Calculated properties

The (010) surface of TeO2 [P212121] (7.4 Å film) was studied in MACE-MPA-0 (machine-learned potential), where its surface energy per unit area equals 0.31 J/m².